First-principles data

When a surface Ti atom (bonded to 5 O, and to O of the adsorbate; 2.7 Å below the adsorbate-free surface's top heavy atom; one of 2 alike) beside intact adsorbed RuO4 on chlorinated rutile TiO2(110), with 2.6 terminal Cl and 2.6 bridging Cl per nm² (coverage = 0.87/nm2) is calculated with r2SCAN ΔSCF on r2SCAN+rVV10 geometries (remark: its lab check passed, but had no case like this; the substrate's Ti line converged slowly; less sure, as electrons probably drifted into a level that the hole pulls down; less sure for a transition metal in a compound), the core-level Ti 2p3/2 binding-energy shift (relative to the substrate's own line) is -0.15 eV and the final-state (screening) part of the Ti 2p3/2 shift (relative to the substrate's own line) is 0.12 eV.

We ran PBEsol ΔSCF on r2SCAN+rVV10 geometries on a surface Ti atom (bonded to 8 Si, and to Cl of the adsorbate; 0.1 Å above the adsorbate-free surface's top heavy atom; one of 2 alike) beside reacted SOCl2 (split into S (on Si and Ti), O (on Si and Ti) and 2 × Cl (on Ti)) on TiSi2(001) (Strukturbericht C54, clean surface) (coverage = 0.64/nm2) (remark: its lab check passed, but had no case like this; the thin slab distorts; the surface is metastable, as it has a lower form; other products may be lower) and found that its core-level Ti 2p3/2 binding-energy shift (relative to the substrate's own line) is 0.80 eV.

We ran PBEsol ΔSCF on r2SCAN+rVV10 geometries on a surface Ti atom (bonded to 5 N, and to N of the adsorbate; level with the adsorbate-free surface's top heavy atom; one of 4 alike) beside the adsorbed product of the step Sn(NMe2)4 → Sn(NMe2)3* + NMe2* on pristine TiN(100) (coverage = 0.86/nm2) (remark: its lab check passed, but had no case like this; the product may have lower forms) and found that its core-level Ti 2p3/2 binding-energy shift (relative to the substrate's own line) is 0.26 eV.